Calculations on a zirconium dopant on a titanium site (ZrTi) in Ti₂In₅ [P4/mbm] (site fraction 1/8) with r²SCAN yield a density of states within about 0.4 eV of the Fermi level of 0.619 states/eV per atom.
Calculations on the BaCa₂Au₂(100) surface [I4/mmm] (4.8-Å-thick slab) with SevenNet-0 (machine-learned potential) yield a surface energy of 0.2 J/m².